elementary step BH<sub>2</sub>N(C(CH<sub>3</sub>)(NCH<sub>3</sub>))(CH<sub>3</sub>)* → BHN(C(CH<sub>3</sub>)(NCH<sub>3</sub>))(CH<sub>3</sub>)* + H* on the (10-11) surface of ruthenium / harmonic transition-state theory on RPBE//rev-vdW-DF2 (remark: a lower, chelated state may have been missed) / decadic logarithm of the forward rate coefficient in s⁻¹ at 200 °C: 12.1 / decadic logarithm of the forward rate coefficient in s⁻¹ at 300 °C: 12.3 / decadic logarithm of the forward rate coefficient in s⁻¹ at 400 °C: 12.5
the reaction SiHI3* → SiHI2* + I* on Si-terminated Mo5Si3(110) / harmonic transition-state theory on RPBE//rev-vdW-DF2 (remark: it probably has a faster way to split; DFT didn't follow the whole path; the reactant is unbound in this method, so this means little) / decadic logarithm of the forward rate coefficient in s⁻¹ at 200 °C: 9.6 / decadic logarithm of the forward rate coefficient in s⁻¹ at 300 °C: 10.1 / decadic logarithm of the forward rate coefficient in s⁻¹ at 400 °C: 10.4
reaction ZrCp2Cl2* + Al(N(CH3)2)2* → ZrCp2Cl* + Al(N(CH3)2)2Cl* on Al-terminated D023-ZrAl3(110) / harmonic transition-state theory on RPBE//rev-vdW-DF2 / log₁₀(k<sub>1</sub>/s⁻¹), forward step, per site with θ = 1 for each adsorbed reactant, T = 200 °C: -1.0 / log₁₀(k<sub>1</sub>/s⁻¹), forward step, per site with θ = 1 for each adsorbed reactant, T = 300 °C: 1.2 / log₁₀(k<sub>1</sub>/s⁻¹), forward step, per site with θ = 1 for each adsorbed reactant, T = 400 °C: 2.7 / log10 of the reverse reaction rate per site in s⁻¹ at unit coverages and 300 °C: 0.4
the reaction SiH2I2* → SiH2I* + I* on Si-terminated NiSi2(111) precovered with 1.7 PF3 per nm², 1.15 nm² cell / harmonic transition-state theory on rev-vdW-DF2 (remark: this method missed its lab check on clean surfaces' barriers; an adsorbed state may be short-lived; only an estimate, as no saddle converged) / decadic logarithm of the forward rate coefficient in s⁻¹ at 200 °C: 11.5 / decadic logarithm of the forward rate coefficient in s⁻¹ at 300 °C: 11.7 / decadic logarithm of the forward rate coefficient in s⁻¹ at 400 °C: 11.8 / log10 of the reverse reaction rate per site in s⁻¹ at unit coverages and 300 °C: 0.6